* Mo diffusion along the Rh(111)/Ti-terminated TiN(111) coincidence interface, matched at 16:13 surface cells, rotated by 13.9°, TiN strained by -0.4% and -0.4%: RPBE (remark: the same calculation in r2SCAN missed its lab check; an idealized interface; metastable, as the host can rebuild around the defect) energy of the Mo–vacancy complex on Rh sites above the most stable Mo configuration there 1.22 eV